1. rutile SnO₂ (P4₂/mnm), Co_Sn, charge 0, spin 1/2, about D2h symmetry, nucleus: Sn with 6 O at 2.06 to 2.09 Å, 3.68 Å from the atom with the most spin, mean of 4 alike: PBEsol on HSE06 geometries (remark: the isotropic part lacks core polarization) a_iso(¹¹⁹Sn) 0.44 MHz, ¹¹⁹Sn dipolar hyperfine coupling T (A∥ = a_iso + 2T) -0.25 MHz